Computed values

Bi2RuFeO6 in R3, -1.5% biaxial strain in the (0001) plane; PBE (remark: doubtful); spin polarization near the Fermi level 32.20 %
α-gallium sesquioxide in No. 167; PBEsol; calculated Eg (direct) 2.570 eV [measured: smallest direct gap = 5.3 eV (α (corundum))]